First-principles data

Within r²SCAN, an Ag interstitial in zirconium boride (ZrB$_2$) [P6/mmm] (remark: not checked against measurements; may not be converged with the cell's size; it pushes an atom of B off its site) is found to have a solution energy of Ag relative to bulk Ag of 9.64 eV.
Silver impurity atoms dissolved in titanium monosilicide (TiSi) [Pnma] (rich limits from the elemental reference phases or the onset of spontaneous vacancy formation, neglecting secondary compound phases) was studied in PBEsol on r2SCAN geometries (remark: not checked against measurements), where its Q$_{int}$ (equilibrium, Ti-rich, from the most stable site) equals 5.89 eV and its Q$_{int}$ (equilibrium, Si-rich, from the most stable site) equals 5.10 eV.
The 12 Zn atoms in amorphous In-Ga-Zn oxide (In:Ga:Zn = 1:4:1) (defect-free, quenched sample 5) was studied in HSE06 on r2SCAN geometries (remark: such values missed their lab check; a learned potential made the glass), where its absolute zinc-67 quadrupolar coupling C_Q averaged over all zinc atoms equals 24.3 MHz, its magnitude of the ⁶⁷Zn quadrupole coupling constant C_Q averaged over the 7 atoms with 4 O nearest neighbors equals 27.0 MHz and its magnitude of the ⁶⁷Zn quadrupole coupling constant C_Q averaged over the 5 atoms with 5 O nearest neighbors equals 20.4 MHz.
Within optB88-vdW//rev-vdW-DF2, the reaction CO* → C* + O* on Al-terminated RuAl(100) precovered with 11.2 CO per nm² (slab cell with a surface area of 1.07 nm²) (remark: not checked against measurements; an adsorbed state may be short-lived; the layer rearranges into a higher form than its reference, and a lower one may exist) is found to have a reaction energy for separately adsorbed reactants and products of 0.69 eV.
An ordered monolayer of the phosphonic acid C11H25O3P (R-PO(OH)2 → RPO3H* + ½ H2, R = undecyl) on clean platinum (111) surface was studied in optB88-vdW on rev-vdW-DF2 geometries (remark: this kind of calculation missed its lab check; at one density or more, includes a rearrangement of the surface), where its coverage Γ of lowest E per molecule (tested at 3.75, 4.28 and 5) equals 3.75 molecules/nm².
Within r2SCAN + transition-state theory with a kT/h prefactor, a Ga dangling bond back-bonded to three N atoms near the interface of SiO$_2$ on the polar faces of GaN (0.7 Å into the GaN from interface 1, the Ga face, (0001), of GaN against SiO2, total charge 0, reaction: among the atoms of Ga-H + HCl, a step that breaks Ga-H and O-H and forms Ga-Cl and H-H) (remark: one path at one site in one model; a more direct path may be much lower; not checked against measurements) is found to have a decadic logarithm of the forward rate constant in 1/s, corrected for zero-point energy, at 125 °C of 9.0, a decadic logarithm of the forward rate constant in 1/s, corrected for zero-point energy, at 400 °C of 10.8, a common logarithm of the zero-point-corrected back-reaction rate in s⁻¹ at 125 °C of 6.4 and a common logarithm of the zero-point-corrected back-reaction rate in s⁻¹ at 400 °C of 9.3.
the gas-phase dissociative electron attachment e⁻ + NbCl4(NHtBu) → NbCl4⁻ + NHtBu was studied in ωB97M-V//ωB97X-D3(BJ) (remark: not checked against measurements), where its thermochemical threshold at 0 K equals -0.14 eV.
Substitutional vanadium on the Ti site in rhombohedral barium titanium oxide [R3m] was studied in HSE, where its r$_{min}$(V–O), charge state q = -2 equals 2.11 Å, its off-center displacement of V (charge state -2) equals 0.17 Å, its r$_{min}$(V–O), charge state q = -3 equals 2.12 Å and its off-center displacement of V (charge state -3) equals 0.15 Å.
Within GGA-PBEsol, monolayer In$_2$S$_2$Se in the α-In$_2$Se$_3$ structure with atomic sequence S–In–Se–In–S from bottom to top (initialized polar with the tetrahedrally coordinated metal underneath the octahedrally coordinated one, then relaxed) (remark: not checked against measurements; another form is lower than the polar one) is found to have a lattice constant of 3.903 Å, a thickness between the outermost atomic planes of 6.54 Å, a height of the middle anion above the metals' mean of 0.401 Å, a 2D sheet polarization normal to the plane (positive toward the top) of -11.76 pC/m and an electrostatic potential difference (top vacuum minus bottom vacuum) of -1.328 V.
the reaction CH3CH2OH* → CH2CH2OH* + H* on Ir(111) precovered with 1.9 (EtCp) per nm² (1.61 nm² cell) was studied in r2SCAN+rVV10//rev-vdW-DF2 (remark: the same calculation in rev-vdW-DF2 missed its lab check on clean surfaces' barriers), where its forward activation barrier from the adsorbed reactant equals 0.71 eV and its reverse reaction barrier with respect to separately adsorbed products equals 0.87 eV.
Within r²SCAN, an extra V atom in amorphous Ru80P20 (relaxed from the largest voids, mean over sites) (remark: a learned potential made the glass) is found to have a Q$_B$(V) at the TS of the lowest-E$_a$ hop of 1.16 e, an atoms-in-molecules (AIM) volume of V at the saddle of the easiest diffusion jump of 9.0 Å3, a magnetic moment on V at the transition state for the lowest-energy-barrier hop of 0 μ_B and a d$_{min}$(V–X), X = any atom, at the lowest-energy-barrier saddle point of 2.29 Å.
An O atom (neighbours Ga at 1.93 Å (which has 5 O), Ga at 1.96 Å (4 O), In at 2.10 Å (6 O), In at 2.28 Å (6 O); 3.58 Å from the defect) at an O vacancy (charge +2; the missing O was bonded to 3 Ga; nearest metals Ga at 1.6 Å, Ga at 2.4 Å, Ga at 3.1 Å, In at 3.3 Å and Ga at 3.6 Å) in amorphous In-Ga mixed oxide with a molar In-to-Ga ratio of 1:5 was studied in r²SCAN (remark: such values missed their lab check; a learned potential made the glass; includes a lasting rearrangement of the glass), where its ¹⁷O quadrupolar coupling constant C_Q equals 3.95 MHz and its EFG tensor asymmetry equals 0.16.